Calculated properties

r2SCAN+rVV10 shifted to the HSE06 gap predicts that Sn2Te5 (C2/m) has a calculated optical absorption onset relative to Eg of 0.43 eV, a photon energy hν at the 10 per micron onset of direct absorption of 1.23 eV, a direct-transition absorption coefficient α(589 nm) of 82 per μm and a photovoltaic efficiency limit of a 0.5 μm film from direct optical transitions of 6.8 %.

r2SCAN gives NpRh₃H (Pm3̄m) a Np 6d projected DOS at the Fermi level (states/eV per Np atom) of 0.21, a Np 5f projected DOS at the Fermi level (states/eV per Np atom) of 0.38, a Rh 4d projected DOS at the Fermi level (states/eV per Rh atom) of 1.08 and a H 1s projected DOS at the Fermi level (states/eV per H atom) of 0.015.